DFT results

Calculations on Ga$_{2}$In$_{2}$Se$_{3}$Te (Pm, monoclinic) with AK13 yield an effective mass of electrons of 0.26 m₀.
Calculations on AlInSb$_{2}$ (100) (P$\bar{4}$m2, tetragonal) (15.7 Å thin film) with DFT-PBEsol yield a calculated electronic band gap of 0.5 eV.
Calculations on Zn substituting for Pt (6-fold site) in La3Pt4Ga4 (C2/m) (1 in 12) with DFT (r2SCAN) yield a unit-cell parameter a of 8.425 angstrom, a lattice parameter b of 14.61 angstrom, a unit-cell edge length c of 4.240 angstrom, an avg. dopant–NN distance (6 neighbors) of 2.678 angstrom and a volume change per atom of 0.196 %.
Calculations on calcium nitride hydride (11$\bar{2}$0) (R$\bar{3}$m, rhombohedral) (14.1 Å thin film) with hybrid DFT (HSE06) yield a calculated electronic band gap of 2.0 eV.
Calculations on MnTa$_{4}$ (110) (I4/m, tetragonal) (10.2 Å thin film) with MGGAC yield a WF of 4.2 eV.
With rVV10, we obtain for an atomically thin sheet of monoclinic HfS3SeTa (Pm) (3 ML) a calculated electronic band gap of 0.0 eV.
With hybrid DFT (HSE06), we obtain for Zn$_{3}$TeS$_{2}$ (Cmc2$_{1}$, orthorhombic) a mixing enthalpy with respect to P63mc ZnTe and P63mc ZnS of 31.66 meV atom⁻¹.
With DFT-PBEsol, we obtain for GaAl$_{4}$P$_{3}$As$_{2}$ (Cm, monoclinic) a calculated minimum vertical band gap of 1.138 eV.
Measurements on SiO2 (phase not stated) find a mean surface energy of 0.287 J/m² (surface free energy in vacuo). Calculations on α-cristobalite silica (001) (12.3 Å thin film) with PBEsol+D3(BJ) (remark: doubtful: it includes the strain energy of another functional's geometry) yield an E$_{surf}$ of 2.1 J/m2.
With hybrid DFT (HSE06), we obtain for a neutral Al vacancy in Al$_{2}$In$_{2}$AsSb$_{3}$ (P$\bar{4}$m2, tetragonal) (32 atoms per supercell, pure elements as reference) (remark: doubtful: it includes the strain energy of another functional's geometry) a defect formation energy of 3.6 eV.
Calculations on a Se substitutional on S (site 2 of 3) in a sheet of W$_{2}$S$_{3}$Te (16.7% Se doping) with r²SCAN+rVV10 (remark: doubtful) yield an E$_{vac}$ − E$_{CBM}$ of 4.4 eV.
Calculations on Al$_{2}$Co (P4/mmm, tetragonal) with HSE12 yield a DOS near E$_{F}$ (about ±0.4 eV) of 0.240 states/eV per atom.